| Compound | System | Functional | Remark | Log10 of the equilibrium fractional coverage by the intact molecule, ignoring reactions (250 °C) |
|---|---|---|---|---|
| aminated monoclinic HfO2(001), with 3.8 bridging NH2 and 3.8 bridging OH per nm² | RuO4 adsorbed, 1.06 nm² cell, gas at 10 Pa | transition-state theory on optB88-vdW//r²SCAN+rVV10 | not checked against measurements; includes a rearrangement of the surface; the slab has a lower form | -5.7 |
| clean TiN (100) facet | Mo(CO)6 adsorbed on a full inhibitor layer of 2,2,6,6-tetramethyl-3,5-heptanedione (enol) (bound by Hthd → C11H19O2* + ½ H2; 1.7 per nm²), less one molecule per cell,, A = 1.78 nm², P = 10 Pa | transition-state theory on r²SCAN+rVV10 | not checked against measurements; its electronic state is in doubt; with estimated vibrations | 0.0 |